Simulation summary

| Crystal | Symmetry | System | Method | Remark | Magnetic moment [μB/atom] |
|---|---|---|---|---|---|
| AlFeLa2O6 | Fm-3m, No. 225 | under an applied pressure of 12 GPa | GGA-PBEsol | doubtful: the cells may be in different spin or electronic states, so their differences needn't come from the stated change | 0.10 |
| CrCdLi2F7 | Ima2, No. 46 | - | r²SCAN | - | 0.27 |